Formula, Space group, Case, Functional, WF [eV]
InMg3Pd2 (110) surface, P4/mmm, film thickness 8.7 Å, vdW-DF3-opt1, 4.17